Formula  Symmetry  Case  Method  Remark  Result  measured
cubic WMnFeGa  F-43m  -  AM05  -  density of states within about 0.4 eV of the Fermi level 0.412 states/eV per atom  -
Pd2CuSn  Pmmn  -  r2SCAN meta-GGA  -  density of states within about 0.4 eV of the Fermi level 0.364 states/eV per atom  -
tetragonal ordered Ta4CoAl0.5Ga0.5  P422  -2% isotropic strain within the (001) plane  DFT (PBEsol)  -  density of states within about 0.4 eV of the Fermi level 0.777 states/eV per atom; energy relative to the unstrained cell 17.54 meV/atom; mean in-plane stress, positive in tension -8.911 GPa  -
Hf4CN2  P1  P1 order with 25% unlike pairs  HISS  -  density of states within about 0.4 eV of the Fermi level 0.228 states/eV per atom  -
CrPd6In  P4/mmm  +1.5% uniaxial strain along [100], other dimensions held  r2SCAN meta-GGA  -  density of states within about 0.4 eV of the Fermi level 0.830 states/eV per atom; largest spin moment on one atom 3.419 μB  -
VPt3Se6Te2  P3m1  -  r2SCAN+D3(BJ)  -  density of states within about 0.4 eV of the Fermi level 0.419 states/eV per atom; spin polarisation near the Fermi level 51.11 %; largest spin moment on one atom 1.818 μB  -
hexagonal Sc3SnN2  P6_3/mmc  -  WC  -  density of states within about 0.4 eV of the Fermi level 0.254 states/eV per atom  -
trigonal Ca3Ag2Sn2As4  P-3m1  -0.5% isotropic strain within the (0001) plane  r2SCAN+rVV10  -  density of states within about 0.4 eV of the Fermi level 0.134 states/eV per atom; energy relative to the unstrained cell 0.651 meV/atom; mean in-plane stress, positive in tension -0.759 GPa  -
orthorhombic MnAl6  -  +2.4% shear deformation between [001] and [100]  vdW-DF-cx  -  density of states within about 0.4 eV of the Fermi level 0.335 states/eV per atom  -
monoclinic Pd8InSn2  C2/m  -  DFT (PBEsol)  -  density of states within about 0.4 eV of the Fermi level 0.456 states/eV per atom; shear modulus (Hill average) 39.81 GPa; Young's modulus (Hill average) 110.2 GPa; Poisson's ratio (Hill average) 0.384; longitudinal speed of sound in a polycrystal 4.320 km/s; transverse speed of sound in a polycrystal 1.873 km/s  -
monoclinic LaY5Sb6  C2/m  -  DFT (PBEsol)  -  density of states within about 0.4 eV of the Fermi level 0.177 states/eV per atom  -
monoclinic Ni3Ag6In2  C2/m  -  r2SCAN+rVV10  -  density of states within about 0.4 eV of the Fermi level 0.500 states/eV per atom  -
monoclinic HfSnPt2S8  C2/m  -  rev-vdW-DF2  -  density of states within about 0.4 eV of the Fermi level 0.191 states/eV per atom  -
monoclinic CoRuCu16  C2/m  -  r2SCAN meta-GGA  -  density of states within about 0.4 eV of the Fermi level 0.455 states/eV per atom; spin polarisation near the Fermi level -14.12 %; largest spin moment on one atom 1.852 μB  -
cubic MnIrCoAl  F-43m  -  GAM  -  density of states within about 0.4 eV of the Fermi level 0.902 states/eV per atom; spin polarisation near the Fermi level -4.48 %; largest spin moment on one atom 3.363 μB  -
tetragonal Cu6Fe2SnS8  P-4m2  -1.5% isotropic strain within the (001) plane  DFT (PBEsol)  not the ground state  density of states within about 0.4 eV of the Fermi level 0.459 states/eV per atom; spin polarisation near the Fermi level 19.87 %; largest spin moment on one atom 2.198 μB; energy relative to the unstrained cell 2.856 meV/atom; mean in-plane stress, positive in tension -1.677 GPa  -
cubic Ta2CrFe  Fm-3m  -  WC  -  density of states within about 0.4 eV of the Fermi level 0.677 states/eV per atom  -
cubic La6GdSe8  Fm-3m  -2.4% isotropic strain within the (001) plane  HSE06 hybrid DFT  -  density of states within about 0.4 eV of the Fermi level 0.383 states/eV per atom; spin polarisation near the Fermi level 8.21 %; largest spin moment on one atom 7.122 μB; energy relative to the unstrained cell 18.89 meV/atom; mean in-plane stress, positive in tension -4.594 GPa  -
rhombohedral Nb2IrCo  R-3m  -  r2SCAN meta-GGA  -  density of states within about 0.4 eV of the Fermi level 0.886 states/eV per atom; elastic constant C11 285.8 GPa; elastic constant C12 241.9 GPa; elastic constant C13 152.9 GPa; elastic constant C33 300.7 GPa; elastic constant C44 -46.96 GPa  -
tetragonal CrPt  P4/mmm  -2% uniaxial strain parallel to [001]  DFT-LDA  -  density of states within about 0.4 eV of the Fermi level 1.064 states/eV per atom; largest spin moment on one atom 1.582 μB  unstrained CrPt (CuAu (L1_0) type, P4/mmm): ordered moment = 2.24 μB (for Cr, 298 K, neutron diffraction)
Sr2Co2In  Immm  spins alternating (001) planes  HSE06 hybrid DFT  doubtful: the cell isn't fully relaxed  density of states within about 0.4 eV of the Fermi level 0.536 states/eV per atom; largest spin moment on one atom 2.029 μB; energy relative to the ferromagnetic start 233.3 meV per Co atom  -
orthorhombic MnFePtNi  Pmmm  at 4.5 GPa  BLYP  -  density of states within about 0.4 eV of the Fermi level 0.867 states/eV per atom; largest spin moment on one atom 3.143 μB  -
tetragonal Co9B2Ge4  I-42m  +4.5% axial strain along [001] at fixed cross-section  r2SCAN meta-GGA  -  density of states within about 0.4 eV of the Fermi level 0.612 states/eV per atom; spin polarisation near the Fermi level -38.98 %; largest spin moment on one atom 1.031 μB; energy relative to the unstrained cell 18.40 meV/atom; uniaxial stress, positive in tension 11.15 GPa  -
monoclinic NbMo2O8  C2/m  -  v2-sregTM  -  density of states within about 0.4 eV of the Fermi level 0.230 states/eV per atom  -